First-principles data

r2SCAN run on SnPt2Mg8 [C2/m, monoclinic] finished: density of states at the Fermi energy = 0.32 per eV per atom
r2SCAN run on ZnRhLaSi2 [I-4m2, tetragonal] finished: density of states at the Fermi energy = 0.44 per eV per atom
r2SCAN+rVV10 run on PaCe2Rb3S6 [C2/m, monoclinic] finished: density of states at the Fermi energy = 0.57 per eV per atom
r2SCAN run on Sc12Co6Te [Im-3] finished: density of states at the Fermi energy = 0.58 per eV per atom
r2SCAN run on ordered Sr0.5Ca0.5Sn3 [R-3m, rhombohedral] finished: density of states at the Fermi energy = 0.41 per eV per atom
r2SCAN run on Ga2Mg4La [Cmmm, orthorhombic] finished: density of states at the Fermi energy = 0.42 per eV per atom
r2SCAN run on Fe2Nb3 [P4/mmm, tetragonal] finished: density of states at the Fermi energy = 0.81 per eV per atom
r2SCAN run on ScRh3Si7 [R-3c] finished: density of states at the Fermi energy = 0.13 per eV per atom